formula & space group & case & theory & result \\
\hline
hexagonal MoSi$_{2}$ & - & +1.6% biaxial strain parallel to (10$\bar{1}$0), zero out-of-plane strain & PBEsol & energy relative to the unstrained cell 11.22 meV/atom; mean in-plane stress, positive in tension 8.364 GPa \\
orthorhombic Cu$_{2}$HgS$_{2}$Se$_{2}$Sn & Fmm2, no. 42 & biaxially strained by +0.8% in the (001) plane & PBEsol & energy relative to the unstrained cell 0.522 meV/atom; mean in-plane stress, positive in tension 0.515 GPa \\
fluorite-type AuIn$_{2}$ & - & under +1.8% shear between [001] and [110] & r²SCAN & energy relative to the unstrained cell 0.136 meV/atom; shear stress 0.256 GPa \\
triclinic CGe$_{4}$SiSn$_{4}$ & P1, no. 1 & biaxially strained by -0.5% in the (001) plane & r²SCAN & energy relative to the unstrained cell 0.606 meV/atom; mean in-plane stress, positive in tension -0.718 GPa \\
SrSc2S3O & Cmc21 & +0.75% biaxial strain in the (001) plane & vdW-DF2 & energy relative to the unstrained cell 0.724 meV/atom; mean in-plane stress, positive in tension 0.824 GPa \\
YRhH6 & R-3m & -3% uniaxial strain along [0001] & PBEsol & energy relative to the unstrained cell 2.484 meV/atom; uniaxial stress, positive in tension -3.374 GPa \\
monoclinic Co$_{2}$Mg$_{3}$Y$_{4}$ & P2/m, no. 10 & -0.75% [100] uniaxial strain & SevenNet-0 (machine-learned potential) & energy relative to the unstrained cell 0.168 meV/atom; uniaxial stress, positive in tension -0.319 GPa \\
monoclinic CGe$_{6}$PbSi$_{6}$ & Cm, no. 8 & biaxially strained by +1% in the (001) plane & PET-OMAD-S (machine-learned potential) & energy relative to the unstrained cell 1.878 meV/atom; mean in-plane stress, positive in tension 1.487 GPa \\
monoclinic PdS$_{6}$Ta$_{2}$ & C2/m, no. 12 & +1.5% biaxial strain parallel to (001), zero out-of-plane strain & r2SCAN+D3(BJ) & energy relative to the unstrained cell 3.464 meV/atom; mean in-plane stress, positive in tension 1.942 GPa \\
Pt2Ge2TeSe & P21 & +2% uniaxial strain along [010], other dimensions held & PBEsol & energy relative to the unstrained cell 5.544 meV/atom; uniaxial stress, positive in tension 4.696 GPa \\
hexagonal NaSbSr & P6$_{3}$/mmc, no. 194 & -0.5% [1$\bar{1}$00] uniaxial strain & PBEsol & energy relative to the unstrained cell 0.052 meV/atom; uniaxial stress, positive in tension -0.101 GPa \\
orthorhombic FeLiMgO$_{3}$ & Imm2, no. 44 & +1.5% [001] uniaxial strain, lateral dimensions fixed & rigid-ion Morse (force field) & energy relative to the unstrained cell 1.684 meV/atom; uniaxial stress, positive in tension 4.042 GPa \\
Cs3AuGe4 & Pmmn & -0.5% uniaxial strain along [010] & r²SCAN & energy relative to the unstrained cell 0.112 meV/atom; uniaxial stress, positive in tension -0.113 GPa \\
InGa2Se4 & P-42m & +1.2% biaxial strain in the (100) plane & PET-OMat-S (machine-learned potential) & energy relative to the unstrained cell 0.364 meV/atom; mean in-plane stress, positive in tension 0.169 GPa \\
rhombohedral Cr$_{2}$HfN$_{5}$Ti$_{2}$ & R3m, no. 160 & biaxially strained by +0.8% in the (0001) plane & PET-OMat-S (machine-learned potential) & energy relative to the unstrained cell 1.858 meV/atom; mean in-plane stress, positive in tension 3.792 GPa \\
rhombohedral Ba$_{2}$LaO$_{6}$Ta & R$\bar{3}$, no. 148 & +0.75% [1$\bar{1}$00] uniaxial strain & PBEsol & energy relative to the unstrained cell -0.837 meV/atom; uniaxial stress, positive in tension 0.528 GPa \\
tetragonal BeCN$_{2}$ & I$\bar{4}$2d, no. 122 & +1.5% biaxial strain parallel to (001), zero out-of-plane strain & PET-MAD-S 1.6 (machine-learned potential) & energy relative to the unstrained cell 2.315 meV/atom; mean in-plane stress, positive in tension 2.545 GPa \\
TaAs2 & C2/m & +2% biaxial strain in the (001) plane, other dimensions held & PBEsol & energy relative to the unstrained cell 15.04 meV/atom; mean in-plane stress, positive in tension 6.541 GPa \\
tetragonal Au$_{3}$Mg$_{4}$ & I4/mmm, no. 139 & biaxially strained by +2.4% in the (110) plane & PET-OMat-S (machine-learned potential) & energy relative to the unstrained cell 8.556 meV/atom; mean in-plane stress, positive in tension 2.854 GPa \\
ilmenite-type GeMgO$_{3}$ & R$\bar{3}$, no. 148 & -1% [1$\bar{1}$00] uniaxial strain & optPBE-vdW & energy relative to the unstrained cell 0.990 meV/atom; uniaxial stress, positive in tension -2.806 GPa \\
tetragonal MnSn$_{2}$ & I4/mcm, no. 140 & biaxially strained by +1.2% in the (110) plane & PET-OMat-S (machine-learned potential) & energy relative to the unstrained cell 3.206 meV/atom; mean in-plane stress, positive in tension 2.121 GPa \\
tetragonal AlCaIrTi & P4/nmm, no. 129 & biaxially strained by -1.5% in the (110) plane & r²SCAN & energy relative to the unstrained cell 5.218 meV/atom; mean in-plane stress, positive in tension -3.085 GPa \\
Be5Fe & F-43m & -3% uniaxial strain along [001] & LDA & energy relative to the unstrained cell 5.742 meV/atom; uniaxial stress, positive in tension -7.389 GPa \\
Cd5Hg2STe6 & Cm & +2.4% biaxial strain in the (001) plane & PBEsol & energy relative to the unstrained cell 5.795 meV/atom; mean in-plane stress, positive in tension 1.219 GPa \\